Computed values

[MEAM (force field)] monoclinic PdCo (001) (C2/m), 4.4 Å thick film: specific surface energy = 2.0 J/m²
[revPBE] delafossite InCuO₂ (112̄0), 9.9 Å thick film (remark: doubtful: it includes the strain energy of another functional's geometry): specific surface energy = 0.8 J/m²
[revPBE+D3(BJ)] trigonal SnLi₂N₂ (112̄0) (P3̄m1), 8.1 Å thick film (remark: doubtful: it includes the strain energy of another functional's geometry): specific surface energy = 2.2 J/m²
[optB88-vdW] wolframite TaInO₄ (001), 5.2 Å thick film (remark: doubtful: it includes the strain energy of another functional's geometry): specific surface energy = 1.5 J/m²
[r2SCAN meta-GGA] orthorhombic NiPtSi₂ (010) (Pmn2₁), 5.4 Å thick film: specific surface energy = 1.9 J/m²
[DFT-LDA] L11 NiCu (112̄0), 7.4 Å thick film: specific surface energy = 2.7 J/m²
[MACE-MPA-0 (machine-learned potential)] orthorhombic GeSiO₄ (010) (P2₁2₁2), 9.4 Å thick film: specific surface energy = 1.1 J/m²
[r2SCAN meta-GGA] trigonal Sn₂AuLi (101̄0) (P3̄m1), 7.5 Å thick film (remark: doubtful: it includes the strain energy of another functional's geometry): specific surface energy = 0.6 J/m²
[PET-MAD-S 1.6 (machine-learned potential)] trigonal ZnMgSSe (112̄0) (P3m1), 7.9 Å thick film: specific surface energy = 0.4 J/m²
[DFT (PBE)] hcp Ir (0001), 15.6 Å thick film: specific surface energy = 2.2 J/m²
[optB86b-vdW] CdO (Fm-3m), (001) surface, 12.0 Å film (remark: doubtful: it includes the strain energy of another functional's geometry): specific surface energy = 0.9 J/m² [lab value: CdO (Fm-3m): mean surface energy = 0.5 J/m² (rough surface enthalpy from heat of dissolution of powder, heat of solution calorimetry)]
[SevenNet-0 (machine-learned potential)] orthorhombic Hg₂K (100) (Imma), 7.6 Å thick film: specific surface energy = 0.1 J/m²